ordered BaCd0.5Hg0.5Se2 in No. 31; MACE-MPA-0 (machine-learned potential); formation energy: -1.22 eV per atom
ZrSnTe4 in No. 65; r²SCAN; formation energy: -0.43 eV per atom